CF$_{3}$CCHC(CF$_{3}$)O on Al-terminated θ-CuAl$_{2}$(001) by RPBE//rev-vdW-DF2 (remark: the same calculation in rev-vdW-DF2 missed its lab check; the surface itself rearranges; some starts fell apart, so it may be short-lived) => formation energy (gas-phase reference states: H$_{2}$O, CH$_{4}$, HF, H$_{2}$) 9.79 eV
a-In$_{2}$O$_{3}$, In atom (neighbours O at 2.13, 2.19, 2.20 and 2.23 Å; H at 1.76 Å; nearest metal In at 3.26 Å; 1.76 Å from the defect) at an O vacancy holding one H (charge -1; as H on metal; the missing O was bonded to 3 In; nearest metals In at 2.1 Å, In at 2.4 Å, In at 2.5 Å, In at 3.2 Å and In at 3.6 Å) by r²SCAN (remark: such values missed their lab check, which had only other elements; a learned potential made the glass; it may ionize in a larger cell; metals trap two of the electrons, and in HSE06 such forms are almost never as stable as charge +1; includes a lasting rearrangement of the glass) => ¹¹⁵In C_Q -229 MHz, EFG tensor asymmetry 0.66
Mn-doped monoclinic Hf$_{0.5}$Zr$_{0.5}$O$_{2}$ (P21/c) with Mn on 6.25% of cation sites and charge-compensating vacancies on 3.12% of O sites, fully relaxed Hf$_{15}$Zr$_{15}$Mn$_{2}$O$_{62}$ supercell, one special quasi-random structure by HSE06 on r²SCAN+rVV10 geometries (remark: not checked against measurements) => energy above the polar orthorhombic phase (Pca2_1) -64.6 meV per formula unit
La$_{2}$Si$_{2}$O$_{7}$ (amorphous), reaction Si-O + H2O → Si-OH + H-O of one molecule with one Si-O bond, single typical site, bond length 1.6 Å, target Si coordination: 4 O, leaving O coordination: 1 Si and 2 La, angles to the bond at O: 124°, 134° by PBE0-D3(BJ) on r²SCAN+rVV10 geometries (remark: a learned potential made the glass; the highest of 3 saddles; a higher saddle may lie on the way) => calculated Γ-point band gap of the cell at the transition state 7.09 eV
α-quartz SiO2 [P3221], B on Si's site next to P on Si's site, charge +1, spin 1/2, about C1 symmetry, nucleus: Si with 4 O at 1.59 to 1.67 Å, 1.67 Å from the atom with the most spin by r²SCAN on HSE06 geometries => N↑ − N↓ in the atom's Voronoi cell -0.006 electrons
gas-phase reaction HfCpCl3 + SiH3OSiOSiH3 → Hf(SiCl(OSiH3)2)CpCl2, second reactant: a molecular model of a twofold Si, which is a silylene; surface modeled: silica by ωB97X-D3(BJ) => r(Hf···Cl) in the product (cleaved bond) 3.89 angstrom, residual Hf···Cl Mayer bond order in the product after cleavage of that bond 0.04, d(Hf–Si) of the new bond in the product 2.68 angstrom, Mayer bond order of the new Hf-Si bond in the product 0.87, d(Si–Cl) of the new bond in the product 2.11 angstrom, Mayer bond order of the new Si-Cl bond in the product 1.03
amorphous ternary oxide containing indium and zinc in a mole ratio of 1 to 1, O atom (neighbours Zn at 2.01 Å (which has 4 O), Zn at 2.03 Å (4 O), Zn at 2.09 Å (4 O), In at 2.24 Å (5 O); 2.35 Å from the defect) at interstitial H (charge 0; as H on metal; nearest metals Zn at 1.8 Å, Zn at 1.8 Å, Zn at 2.9 Å, Zn at 3.1 Å and In at 3.6 Å) by r²SCAN (remark: a learned potential made the glass; this form is never the stable one in HSE06) => ¹⁷O a$_{iso}$ -52.0 MHz, ¹⁷O hyperfine coupling A$_{xx}$ (smallest-magnitude principal value) -18.0 MHz, intermediate-magnitude ¹⁷O A-tensor principal component -19.0 MHz, ¹⁷O hyperfine tensor eigenvalue of greatest magnitude -120 MHz
chlorine-passivated silicon (110) surface, reaction Si2H6(g) + Cl* → SiH3* + SiH3Cl(g) (exchange with a surface group; the two bonds swap partners) at a surface Si atom, 1.25 nm² supercell by rev-vdW-DF2//r²SCAN+rVV10 (remark: not checked against measurements; includes the strain of a crowded layer) => E$_{ads}$ of the unreacted molecule (negative = bound) -0.27 eV, E$_{rxn}$ (separated products vs. separated reactants) -0.28 eV
HF adsorbed on Si-terminated IrSi(011) (axes b < a < c) by detailed balance with unit sticking on optB88-vdW//rev-vdW-DF2 (remark: the same calculation in rev-vdW-DF2 missed its lab check on binding energies) => lg(k$_{des}$/s⁻¹) at T = 200 °C 10.8, lg(k$_{des}$/s⁻¹) at T = 300 °C 11.2, lg(k$_{des}$/s⁻¹) at T = 400 °C 11.6
dimerized Si(100) (2×1) with one Si-H bond on every dimer atom vs. a-SiO$_{2}$ with [OH] = 4.1 nm⁻², initial uptake of (cyclopentadienyl)trimethoxohafnium with no inhibitor, at 10 Pa precursor by transition-state theory on rev-vdW-DF2//r²SCAN+rVV10 (no better than guessing on published processes) (remark: this method missed its lab check on sticking probabilities; first steps on ideal surfaces, not a film's selectivity; one patch of a glass that a learned potential made; the limits are for a further step that takes 1 s or no time; the slab has a lower form; this approach missed its lab check on selectivity) => lower-bound log10 uptake selectivity (rate on H-terminated Si over rate on SiO$_{2}$) at 150 °C -16.6, lower-bound log10 uptake selectivity (rate on H-terminated Si over rate on SiO$_{2}$) at 250 °C -14.6, lower-bound log10 uptake selectivity (rate on H-terminated Si over rate on SiO$_{2}$) at 350 °C -12.2, upper bound of log₁₀ of the uptake rate on hydrogen-terminated silicon relative to SiO$_{2}$ at 150 °C -10.8, upper bound of log₁₀ of the uptake rate on hydrogen-terminated silicon relative to SiO$_{2}$ at 250 °C -10.0, upper bound of log₁₀ of the uptake rate on hydrogen-terminated silicon relative to SiO$_{2}$ at 350 °C -8.3
c-BP, point defect $\mathrm{Si_{B}}$, defect charge +1, concentration 1e20 cm⁻³, carrier-phonon scattering not included by PBEsol (partly with r²SCAN force constants) + T-matrix and Boltzmann transport (remark: the same calculation in r2SCAN missed its lab check on dopants that give free carriers) => κ$_{L}$ (300 K, boundary MFP 20 nm) 28.1 W/m·K, κ$_{L}$ (300 K, boundary MFP 100 nm) 69.3 W/m·K, κ$_{L}$ (300 K, boundary MFP 1000 nm) 150 W/m·K
dissociative attachment of a free electron to GeOI$_{2}$ (gas phase, products GeOI⁻ and I) by r²SCAN-D4//ωB97X-D3(BJ) (remark: not checked against measurements) => thermochemical threshold at 0 K -1.34 eV
gaseous 2-C4F6, name: hexafluoro-2-butyne by ωB97X-D3(BJ) => Hirshfeld charge on each F atom -0.06 e, min. signed Hirshfeld charge on one C atom -0.06 e, most positive carbon Hirshfeld atomic charge 0.24 e
gaseous InMe2(SMe), name: (methanethiolato)dimethylindium by binary-encounter-Bethe (BEB) theory on Hartree-Fock orbitals with an ωB97M-V threshold (remark: not checked against measurements) => total electron impact ionisation cross-section at 70 eV 16.9 Å², total electron impact ionisation cross-section at 100 eV 16.3 Å², total electron impact ionisation cross-section at 200 eV 12.8 Å², total electron impact ionisation cross-section at 500 eV 7.53 Å², total electron impact ionisation cross-section at 1000 eV 4.58 Å²
gas-phase dissociative electron attachment e⁻ + B(NMe2) → B + NMe2⁻ by B2GP-PLYP-D3(BJ)//ωB97X-D3(BJ) (remark: not checked against measurements) => thermochemical threshold at 0 K 4.68 eV
alpha-Al$_{2}$O$_{3}$, point defect $\mathrm{Sb_{Al}}$, charge +1, spin 1/2, about C3 symmetry, nucleus: Al with 6 O at 1.84 to 1.98 Å, 3.25 Å from the atom with the most spin, mean of 3 alike by HSE (remark: this charge is never the stable one; the isotropic part lacks core polarization) => smallest-magnitude principal component of A(²⁷Al) -2.36 MHz, principal ²⁷Al hyperfine coupling of second-largest magnitude -3.39 MHz, principal ²⁷Al hyperfine coupling of largest magnitude -4.16 MHz